Computed values

* As1 Hg1 K1 (space group P63/mmc, no. 194), (0001) slab: r²SCAN+rVV10 γ_surf 0.5 J/m²
* Ba2 Sb2 Te5 (space group P21/c, no. 14), (111) slab: r²SCAN γ_surf 0.2 J/m²
* Cr3 Mn2 (space group I4/mmm, no. 139), (110) slab: r²SCAN+rVV10 γ_surf 2.2 J/m²
* Ti2TcO6 (space group P2/m), (10-1) surface: r²SCAN γ_surf 1.1 J/m²
* CoPdCu6 (space group Fm-3m), (311) surface: r²SCAN γ_surf 1.9 J/m²
* Zr3TaTc4C4 (space group Pma2), (001) surface: r²SCAN γ_surf 1.8 J/m²
* Cu2 Ru1 Ti2 (space group I4/mmm, no. 139), (105) slab: LDA γ_surf 2.5 J/m²
* MgAlNbWN4 (space group P3m1), (0001) surface: r²SCAN (remark: may be polar) γ_surf 2.7 J/m²